We ran vdW-DF-cx on PHF2 [P212121] ((001) biaxial strain, ε∥ = -2.25%, ε⊥ = 0) and found that its energy relative to the unstrained cell is 1.710 meV/atom and its mean in-plane stress, positive in tension is -1.069 GPa.